First-principles data

Within r2SCAN+rVV10, interstitial Kr in Hg2Cd2ZnTe5 (I-4m2) (remark: for that concentration alone, with the framework broken) is found to have an E_bind (single Kr interstitial) of -1.54 eV. Within r²SCAN, a krypton interstitial defect in hexagonal magnesium boronitride (No. 194) is found to have an E_bind (single Kr interstitial) of -5.10 eV, a ΔV on adding one Kr atom of 15.1 Å^3 and a net cell magnetic moment change ΔM for one added Kr atom of 0.00 μB.